First-principles data

Q: What does r2SCAN give for VMnFe4Si2 in R-3m?
A: The largest atomic moment is 3.01 μB, the magnetisation is 0.54 T, the size of the spin polarisation at Fermi level is 100 % and the lead of parallel spins over the best other order is 8 meV per magnetic atom.

Task: estimate the r2SCAN+U result for VB2O4 in Pbcn.
Answer: largest atomic moment 2.27 μB, magnetisation 0.00 T and lead of parallel spins over the best other order -7 meV per magnetic atom

Q: What does r2SCAN+U give for AlTi2O5 in Cmc21, orthorhombic?
A: The largest atomic moment is 0.61 μB, the magnetisation is 0.00 T and the lead of parallel spins over the best other order is -3 meV per magnetic atom.

Task: estimate the r2SCAN result for LuMnPb2 in Pbam.
Answer: largest atomic moment 4.03 μB, magnetisation 0.45 T, size of the spin polarisation at Fermi level 12 % and lead of parallel spins over the best other order 19.6 meV per magnetic atom

Task: estimate the HSE06 result for CaRuO4 in P-1, triclinic.
Answer: largest atomic moment 0.83 μB, magnetisation 0.00 T and lead of parallel spins over the best other order -12 meV per magnetic atom

Task: estimate the r2SCAN result for Gd2ZrO5 in Cmcm, orthorhombic.
Answer: largest atomic moment 6.83 μB, magnetisation 0.00 T and lead of parallel spins over the best other order -4 meV per magnetic atom

Task: estimate the r2SCAN result for Ti3FeAs2 in P21/m, monoclinic.
Answer: largest atomic moment 2.57 μB, magnetisation 0.29 T, size of the spin polarisation at Fermi level 33 % and lead of parallel spins over the best other order 4 meV per magnetic atom

Task: estimate the r2SCAN result for Sc5ZrCo4 in P4/mmm, tetragonal.
Answer: largest atomic moment 1.23 μB, magnetisation 0.00 T, size of the spin polarisation at Fermi level 0.00 % and lead of parallel spins over the best other order -5 meV per magnetic atom

Task: estimate the r2SCAN result for Mn3Ni9Ga4 in P4/mmm.
Answer: largest atomic moment 3.62 μB, magnetisation 0.95 T, size of the spin polarisation at Fermi level 0.00 % and lead of parallel spins over the best other order 24.3 meV per magnetic atom

In the lab, Mn2TiO4 (P4322) shows an ordered moment of 4.9 μB (α, for Mn, Mn I site, neutron diffraction). In the lab, Mn2TiO4 (spinel, Fd-3m) shows a saturation moment per atom of 0.0643 μB.
Q: What does r2SCAN+U give for ordered inverse spinel manganese orthotitanate?
A: The largest atomic moment is 4.19 μB, the magnetisation is 0.00 T and the lead of parallel spins over the best other order is -42 meV per magnetic atom.

Q: What does r2SCAN give for Ca5Si3F in I4/mcm, tetragonal?
A: The largest atomic moment is 0.09 μB, the magnetisation is 0.05 T, the size of the spin polarisation at Fermi level is 52 % and the lead of parallel spins over the best other order is 11 meV per magnetic atom.

Task: estimate the HSE06 result for Cu3V2O8 in P-1 (remark: the magnetic order is undecided).
Answer: largest atomic moment 0.75 μB and magnetisation 0.00 T

Q: What does r2SCAN give for CoMnN2 in R3m, rhombohedral?
A: The largest atomic moment is 2.06 μB, the magnetisation is 0.00 T and the size of the spin polarisation at Fermi level is 65 %.

Q: What does HSE06 give for Ba3NiO4 in Pnnm?
A: The largest atomic moment is 1.60 μB and the magnetisation is 0.15 T.

Q: What does r2SCAN give for Fe3Rh4Ga in P4/mmm, tetragonal?
A: The largest atomic moment is 3.41 μB, the magnetisation is 1.43 T, the size of the spin polarisation at Fermi level is 73 % and the lead of parallel spins over the best other order is 26 meV per magnetic atom.

Q: What does r2SCAN give for Co8N in Fm-3m, cubic?
A: The largest atomic moment is 2.12 μB, the magnetisation is 1.70 T, the size of the spin polarisation at Fermi level is 68 % and the lead of parallel spins over the best other order is 63 meV per magnetic atom.

Q: What does r2SCAN+U give for Cu7Mn11O24 in P1, triclinic?
A: The largest atomic moment is 3.41 μB, the magnetisation is 0.96 T, the size of the spin polarisation at Fermi level is 100 % and the lead of parallel spins over the best other order is -8 meV per magnetic atom.

Q: What does r2SCAN+U+rVV10 give for Tl4Ni7(PO4)6 in Cm, monoclinic?
A: The largest atomic moment is 1.73 μB, the magnetisation is 0.00 T and the lead of parallel spins over the best other order is -3 meV per magnetic atom.

Task: estimate the r2SCAN result for MnHfF6 in Fm-3m (remark: the magnetic order is undecided).
Answer: largest atomic moment 4.26 μB, magnetisation 0.42 T and lead of parallel spins over the best other order -1 meV per magnetic atom

Task: estimate the r2SCAN result for ZrFeCo in Imma.
Answer: largest atomic moment 2.56 μB, magnetisation 0.75 T, size of the spin polarisation at Fermi level 14 % and lead of parallel spins over the best other order 35 meV per magnetic atom

Q: What does r2SCAN give for FeCrO3 in R-3, rhombohedral?
A: The largest atomic moment is 3.77 μB, the magnetisation is 0.47 T and the lead of parallel spins over the best other order is -209 meV per magnetic atom.

Q: What does r2SCAN give for Fe5Ni2 in R-3m, rhombohedral?
A: The largest atomic moment is 3.00 μB, the magnetisation is 2.29 T, the size of the spin polarisation at Fermi level is 64 % and the lead of parallel spins over the best other order is 119 meV per magnetic atom.

Q: What does HSE06 give for SrMn4O8 in P21/c, monoclinic (remark: the magnetic order is undecided)?
A: The largest atomic moment is 3.24 μB, the magnetisation is 0.00 T and the lead of parallel spins over the best other order is -23 meV per magnetic atom.

Q: What does r2SCAN give for Mn2FeB2 in P4/mbm, tetragonal?
A: The largest atomic moment is 2.37 μB, the magnetisation is 1.71 T, the size of the spin polarisation at Fermi level is 43 % and the lead of parallel spins over the best other order is 50 meV per magnetic atom.

Q: What does r2SCAN give for La2Mn3ZnGe4 in P-4m2, tetragonal?
A: The largest atomic moment is 3.72 μB, the magnetisation is 0.00 T, the size of the spin polarisation at Fermi level is 0.00 % and the lead of parallel spins over the best other order is -70.9 meV per magnetic atom.

When Fe23B6 (Fm-3m) is measured, the saturation magnetisation is 1.696 T.
Q: What does r2SCAN give for fcc Fe23B6?
A: The largest atomic moment is 3.08 μB, the magnetisation is 2.21 T, the size of the spin polarisation at Fermi level is 37 % and the lead of parallel spins over the best other order is 51 meV per magnetic atom.

Task: estimate the r2SCAN result for Mn3Si2Se6 in P-31c, trigonal.
Answer: largest atomic moment 4.44 μB, magnetisation 0.24 T and lead of parallel spins over the best other order -50 meV per magnetic atom

Task: estimate the r2SCAN+U result for columbite-type nickel metavanadate (remark: the magnetic order is undecided).
Answer: largest atomic moment 1.67 μB, magnetisation 0.26 T and lead of parallel spins over the best other order 0.0 meV per magnetic atom

Q: What does r2SCAN give for Hf3VMn8 in P3m1, trigonal?
A: The largest atomic moment is 3.18 μB, the magnetisation is 0.00 T and the size of the spin polarisation at Fermi level is 0.00 %.

Task: estimate the r2SCAN result for Ni5Ir in C2/m, monoclinic.
Answer: largest atomic moment 0.91 μB, magnetisation 0.83 T, size of the spin polarisation at Fermi level 71 % and lead of parallel spins over the best other order 54 meV per magnetic atom

Task: estimate the r2SCAN result for YCr2B6 in Immm, orthorhombic.
Answer: largest atomic moment 0.96 μB, magnetisation 0.00 T, size of the spin polarisation at Fermi level 0.00 % and lead of parallel spins over the best other order -19 meV per magnetic atom

Task: estimate the r2SCAN result for AuBe5-type ZrNi5 in F-43m.
Answer: largest atomic moment 0.70 μB, magnetisation 0.247 T, size of the spin polarisation at Fermi level 61 % and lead of parallel spins over the best other order 63 meV per magnetic atom